Simulation summary

formula; symmetry; method; result
Ba8As5S; I-4; r²SCAN+rVV10; resistivity times mean free path along worst axis 59.4 ×10⁻¹⁶ Ω m²
Sc7Rh2Se2; Imm2; r2SCAN meta-GGA; resistivity times mean free path along worst axis 69.9 ×10⁻¹⁶ Ω m²
LaRhGa; P4/nmm; r2SCAN meta-GGA; resistivity times mean free path along worst axis 17.3 ×10⁻¹⁶ Ω m²
Ca2LaAg2; P4/mbm; r2SCAN meta-GGA; resistivity times mean free path along worst axis 37.9 ×10⁻¹⁶ Ω m²
Hf2Fe2Al; Cmmm; r2SCAN meta-GGA; "resistivity times mean free path along worst axis 29.1 ×10⁻¹⁶ Ω m²; spin polarisation of current 36 %"
SrAlSi; P6_3/mmc; r2SCAN meta-GGA; resistivity times mean free path along worst axis 40.4 ×10⁻¹⁶ Ω m²
LaMgPt2Ga2; P-3m1; r2SCAN meta-GGA; resistivity times mean free path along worst axis 25.1 ×10⁻¹⁶ Ω m²
YScTe2; R-3m; r²SCAN+rVV10; resistivity times mean free path along worst axis 13.4 ×10⁻¹⁶ Ω m²
Y2ScCu4Ge4; Immm; r2SCAN meta-GGA; resistivity times mean free path along worst axis 50.7 ×10⁻¹⁶ Ω m²
Sc5ZrAl6; Immm; r2SCAN meta-GGA; resistivity times mean free path along worst axis 33.6 ×10⁻¹⁶ Ω m²
ScIn; Cmcm; r2SCAN meta-GGA; "resistivity times mean free path along worst axis 52.0 ×10⁻¹⁶ Ω m²; spin polarisation of current -32 %"
In2Ga8Al; P4/mmm; r2SCAN meta-GGA; resistivity times mean free path along worst axis 11.7 ×10⁻¹⁶ Ω m²